Calculated properties

Ba2Ag2AsSb (P-6m2) by HISS → average electron effective mass 0.10 m₀